HSE06 on r2SCAN geometries predicts that an O atom (bonded to 3 In and 1 Zn; 3.39 Å from the defect) at an O vacancy (charge 0; the missing O was bonded to 2 In and 1 Ga; nearest metals In at 1.7 Å, In at 1.8 Å, Ga at 2.4 Å, Ga at 3.5 Å and In at 3.7 Å) in InGaZnO4 quenched into the amorphous state at 270 K ps⁻¹ (remark: such values missed their lab check; a learned potential made the glass; includes a lasting rearrangement of the glass) has an oxygen-17 quadrupolar coupling C_Q of 1.39 MHz.